- tetragonal Ba2CaWS6 [I4/m, #87], +2% biaxial strain in the (100) plane: vdW-DF2 strain energy Es 5.555 meV/atom, avg. in-plane stress (+ = tension) 1.619 GPa